Calculated properties

NiCoSi [#62], Cr incorporated on the Si sublattice, substitution level 1/8 by DFT-HSE06 (remark: doubtful: it includes the strain energy of another functional's geometry) -> ΔE_sub 3.68 eV
Zn3Pt4Ta [#123] by DFT-PBEsol -> average DOS within approximately ±0.4 eV of the Fermi level 0.345 states/eV per atom, isotropic shear modulus μ (Hill approximation) 84.72 GPa, polycrystalline Young's modulus (Hill) 224.4 GPa, single-crystal elastic constant C11 362.5 GPa, single-crystal elastic constant C12 122.3 GPa, single-crystal elastic constant C13 171.7 GPa
Cu2Au7 [#189], neutral vacant Au site (11-fold site), periodic cell with 27 atoms by HISS (remark: doubtful) -> average DOS within approximately ±0.4 eV of the Fermi level 0.249 states/eV per atom
Rb4CsBr5 [#71] by vdW-DF-cx -> calculated minimum direct band gap 4.332 eV
Zn2Au2PdNi3 [#69] by DFT-PBEsol -> V/N 13.2 Å3/atom
Ni4W3MoV8 [#139] by DFT-PBEsol (remark: doubtful: the cell and its end members may not have kept one structure) -> alloy formation enthalpy from the P4/mmm parent compounds V2MoNi and V2WNi 0.157 meV per atom
NiPd2 [#139] by WC -> magnetic moment per atom 0.49 Bohr magnetons per atom
HgZnS2, (110) film, about 8 Å thick (on the ordered crystal's own axes) by N12-SX -> calculated bandgap 2.52 eV
CsCeCuS3 [Cmcm] by DFT-PBEsol -> calculated maximum gap around the Fermi energy 0.821 eV, calculated electronic gap between occupied and empty levels 0.821 eV
Ag2CuLiCl4 [#121] by DFT-HSE06 -> hole eff. mass (directional harmonic avg.) 2.904 m_e, median photon energy hν for optical transitions 10.16 eV, alloy formation enthalpy from the I-42m parent compounds LiAg3Cl4 and LiCu3Cl4 5.396 meV per atom
MoFe2Al [Fm-3m] by PBEsol+DMFT (remark: not the ground state) -> max. long-lived d moment (PM state) 0.604 Bohr magnetons, largest equal-time local magnetic moment of any d shell 1.782 Bohr magnetons
Fe5Si3 [P63/mcm], Rh substituting for Si, 16.7% Rh by PBEsol+DMFT -> max. long-lived d moment (PM state) 2.228 Bohr magnetons, largest equal-time local magnetic moment of any d shell 2.555 Bohr magnetons